First-principles data

| Crystal | Symmetry | Case | Functional | Remark | Result |
|---|---|---|---|---|---|
| NiCl2(10-14) with one added NiCl2 unit | - | reaction Ni* + THF(g) → Ni(THF)* at the added Ni atom (originally bonded to 4 Cl), 1.44 nm² cell | ωB97M-V//r²SCAN+rVV10 | not checked against measurements | ΔE_uptake of the ligand -1.52 eV |
| the reaction MoCp2* → Mo(cyclo[CCHCHCHCH])(Cp)* + H* on Mo/Si-terminated tetragonal MoSi2(110) | - | - | harmonic transition-state theory on rev-vdW-DF2 | this method missed its lab check on barriers; an adsorbate's ring lies on the surface, and has nearly left its metal | log10 of the site-normalized backward rate constant in s⁻¹ at unit coverages, 300 °C 7.3 |
| two-layer stack of CdI2-type ZnBr2 atop PtSe2 in antiparallel AbC BaC order | - | sites lettered from the bottom, anions in capitals, strained to a common lattice | r²SCAN+rVV10 | not checked against measurements | stacking energy with respect to AbC AcB -4.21 meV per unit cell; perpendicular distance between facing atomic planes of neighbouring layers 3.245 angstrom; potential step (top vacuum minus bottom vacuum) 141.2 mV; interlayer shear frequency ω_S in the rigid-layer model 13.4 cm⁻¹; rigid-layer breathing mode frequency 26.5 cm⁻¹; transferred electron density Δn (bottom layer → top layer) -3.63 ×10¹² cm⁻² |
| an As vacancy near the interface of HfO2 on GaAs(110) | - | 7.1 Å into the GaAs from interface 1, the upper (110) face of GaAs against HfO2, at a site bonded to 4 Ga | HISS | one site in one model; a metastable level in HSE06; the defect moves or rebonds away from this site; the same calculation in HSE06 missed its lab check | -1/-2 trap level above the GaAs valence band edge 1.47 eV; -2/-3 trap level above the GaAs valence band edge 0.75 eV |
| the reaction Ir(hfac)(CO)2* → Ir(CO)2* + hfac* on Ir(211) precovered with 7.7 O per nm² | - | 1.82 nm² cell, hfac: hexafluoroacetylacetonate | harmonic transition-state theory on optB88-vdW//rev-vdW-DF2 | the same calculation in rev-vdW-DF2 missed its lab check on clean surfaces' barriers; may be too fast, as any rise to the separated fragments isn't counted | log10 of the forward rate coefficient in s⁻¹ at 200 °C 3.0; log10 of the forward rate coefficient in s⁻¹ at 300 °C 4.9; log10 of the forward rate coefficient in s⁻¹ at 400 °C 6.2; log10 of the unblocked reaction probability per gas-surface encounter at 300 °C (no blocking by the layer) -0.4 |
| 4H-SiC | - | lanthanum substituting for silicon (La_{Si}), 4H polytype, quasi-cubic (k) Si site, neutral, 1 unpaired electron | r2SCAN | - | distance between La and its nearest C neighbour 2.30 angstrom; spring constant for stretching between lanthanum and the closest carbon atom 8.1 eV/Å²; lanthanum–carbon separation for the 2nd through 4th closest neighboring carbon atoms 2.31 angstrom; k_stretch(La–C) for the 2nd–4th closest C atoms to La 9.5 eV/Å² |
| Si dangling bond backed by two O and one Si near the SiO2/Si(111) interface | - | 1.4 Å into the amorphous SiO2 from interface 1, total charge 0, reaction: Si-H + HF → Si-F + H2 | HSE06 | one path at one site in one model; an end point may not be fully relaxed; not checked against measurements | initial state (IS) energy with the noninteracting neutral passivated defect and HF gas molecule as the reference 0.05 eV; transition state (TS) energy with the non-interacting neutral passivated defect and HF gas molecule as the reference 1.11 eV; reaction energy referenced to isolated reactants, with the products fully separated -1.30 eV |
| the gas-phase dissociative ionization e⁻ + Ti(OMe)4(SMe2) → Ti(OMe)4 + Me2S⁺ + 2 e⁻ | - | - | B2GP-PLYP-D3(BJ)//ωB97X-D3(BJ) | not checked against measurements | E_th (thermochemical, 0 K) 8.90 eV |
| the reaction WBr5(g) + 5/2 CH3CH(CH3)OH(g) → W(s) + 5/2 CH3C(CH3)O(g) + 5 HBr(g) | - | - | ωB97M-V with measured sublimation enthalpies | this method missed its lab check | ΔH_298K for the reaction 1.33 eV |
| O vacancy in the near-interface region of SiO2 on polar-face Al0.25Ga0.75N | - | 5.6 Å into the amorphous SiO2 from interface 1, the metal face, (0001), of Al0.25Ga0.75N against SiO2, at a site bonded to 2 Si | HSE06 | one site in one model; not converged with the cell's size; this method missed its lab check | +1/0 trap level above the valence band edge of amorphous SiO2 3.87 eV; energy from the +1/0 transition level up to the amorphous SiO2 CBM 3.60 eV |
| amorphous gallium-zinc oxide (1:2 Ga:Zn) | - | Zn atom (bonded to 4 O; 3.62 Å from the defect) at an O vacancy holding one H (charge +1; as H on metal; the missing O was bonded to 2 Ga and 1 Zn; nearest metals Zn at 1.9 Å, Ga at 2.0 Å, Ga at 2.4 Å, Zn at 3.2 Å and Ga at 3.3 Å) | r2SCAN | not checked against measurements; a learned potential made the glass; without the cell's charged background, about 0.2 eV higher per unit of positive charge; with the core hole its sign may differ | initial-state Zn 1s core-level binding energy shift relative to the Zn average in the defect-free film -0.04 eV; Zn 1s binding energy shift in the initial-state approximation, relative to the same atom without the defect -0.06 eV |
| zinc-blende Si0.5Ge0.5 | #216 | gallium substituting for silicon complexed with gallium substituting for silicon (Ga_{Si}–Ga_{Si}), an ordered alloy, charge -1, spin 1/2, about C2v symmetry, nucleus: Ga with 4 Ge at 2.42 to 2.45 Å, part of the defect, 2.44 Å from the atom with the most spin, mean of 2 alike | PBEsol on HSE06 geometries | the cell is far too small for this state; the isotropic part lacks core polarization | isotropic hf interaction constant a of ⁶⁹Ga -2.32 MHz; Ga-69 dipolar hyperfine constant A_dip (A∥ = A_iso + 2A_dip) 12.7 MHz |
| an extra Ga atom in amorphous Ru46W28N26 | - | relaxed from the largest voids, mean over sites | r2SCAN | this method missed its lab check; a learned potential made the glass; the glass settled further at some sites; single hops understate the barrier to diffusion | min E_m (single hop) 1.37 eV |
| amorphous In-Ga-Zn oxide (In:Ga:Zn = 5:1:3) | - | O atom (bonded to 1 In, 1 Ga and 2 Zn; 2.57 Å from the defect) at an O vacancy holding one H (charge -1; as H on metal; the missing O was bonded to 2 In and 2 Zn; nearest metals In at 1.7 Å, In at 2.0 Å, Zn at 2.3 Å, Zn at 2.9 Å and Ga at 3.6 Å) | r2SCAN | not checked against measurements; a learned potential made the glass; it may ionize in a larger cell; metals trap two of the electrons, and in HSE06 such forms are almost never as stable as charge +1; without the cell's charged background, about 0.2 eV higher per unit of positive charge; with the core hole its sign may differ | initial-state O 1s core-level binding energy shift relative to the O average in the defect-free film 0.23 eV; O 1s binding energy shift in the initial-state approximation, relative to the same atom without the defect 0.04 eV |
| zinc-blende GaAs | #216 | antisite arsenic on the gallium sublattice complexed with antisite gallium on the arsenic sublattice (As_{Ga}–Ga_{As}), charge -1, spin 1/2, about C3v symmetry, nucleus: Ga with 4 As at 2.44 to 2.46 Å, 2.46 Å from the atom with the most spin, mean of 6 alike | DD-PBE0 on HSE06 geometries | this charge is never the stable one | atomic spin population (Voronoi partitioning) 0.017 electrons |
| ordered Hf0.5Zr0.5O2 | #7 | tungsten substituting for hafnium complexed with the zirconium vacancy (W_{Hf}–V_{Zr}), polar orthorhombic phase, Hf and Zr in alternate (001) planes, charge -3, spin 1/2, about C1 symmetry, nucleus: Zr with 7 O at 2.03 to 2.26 Å, 3.75 Å from the atom with the most spin | PBEsol on HSE06 geometries | hardly checked against measurements for such a metal; the isotropic part lacks core polarization | axial hyperfine parameter b of ⁹¹Zr (defined by A∥ = a + 2b) -1.04 MHz |
| AlH(CH3)2(ads) → AlH(CH3)(ads) + CH3(ads) on Al-terminated CuAl2(001) (θ phase) precovered with 2.2×10¹⁴ dmap per cm² | - | 1.83 nm² cell, dmap: 1-dimethylamino-2-propoxide | RPBE//rev-vdW-DF2 | the surface itself rearranges; the layer rearranges into a higher form than its reference, and a lower one may exist; it binds differently on the clean surface; the clean surface's cell may differ in width | E_TS(covered) − E_TS(clean), both relative to the gas phase 1.63 eV |
| m-ZrO2 | - | hafnium substituting for zirconium complexed with the oxygen self-interstitial (Hf_{Zr}–O_{i}), charge +2, atom: Zr with 8 O at 2.05 to 2.29 Å, 2.3 Å from the defect | HSE06 ΔSCF on r²SCAN geometries | such values missed their lab check, which had only other elements | E_B(Zr 3d) − E_B(Zr 3d, perfect crystal) 0.71 eV |
| amorphous In-Ga-Zn oxide (In:Ga:Zn = 2:2:1) | - | O atom (of a hydroxyl; neighbours In at 2.32 Å (which has 6 O), In at 2.34 Å (5 O), In at 2.35 Å (6 O); H at 0.989 Å; 0.99 Å from the defect) at interstitial H (charge +1; as a hydroxyl; nearest metals In at 2.7 Å, Zn at 2.9 Å, In at 3.0 Å, Zn at 3.0 Å and In at 3.0 Å) | r²SCAN ΔSCF | a learned potential made the glass; includes a lasting rearrangement of the glass; without the cell's charged background, about 0.2 eV higher per unit of positive charge | oxygen 1s core-level binding energy minus its mean value in the film without defects 0.33 eV |
| reaction Hf(N(CH3)2)3(NH3)* → Hf(HN(CH3)2)(N(CH3)2)2(NH2)* on Hf/N-terminated HfN(100) | - | - | r²SCAN+rVV10//rev-vdW-DF2 | the same calculation in rev-vdW-DF2 missed its lab check | forward activation barrier from the adsorbed reactant 0.94 eV |
| 2H-AlN | - | magnesium substituting for aluminum complexed with the aluminum vacancy (Mg_{Al}–V_{Al}), net spin 2 μB at charge 0 and 3 μB at charge -1 | DD-r²SCAN | the spin is unsure; may be a broken-symmetry spin state; such values missed their lab check | spectral width of the emission at T = 0 K (h⁺ capture, initial q = -1) 0.55 eV |
| [GeF(OH)2]⁻(aq) | - | trigonal pyramidal, singlet | B3LYP-D4/C-PCM with no outer waters | - | d(Ge–F) 1.914 angstrom; shortest Ge–O(hydroxo) bond distance 1.887 angstrom; longest Ge–O(hydroxo) distance 1.902 angstrom |
| ZnO in the flat-layer P6_3/mmc-type hexagonal structure (planarity imposed), 25% of cation sites occupied by Be | - | clamped to the wurtzite phase's (0001) plane at +2% biaxial strain, one quasi-random Zn36Be12O48 cell | r2SCAN | not checked against measurements | a-axis lattice parameter 3.159 angstrom; c 4.846 angstrom |
| HfAl | Cmcm | C at a vacancy of Al near Al on Hf's site | LAK + defect scattering theory | not checked against measurements; another form has nearly the same energy | average residual resistivity per at.% over crystal directions, dilute limit 53.9 μΩ cm per at.% |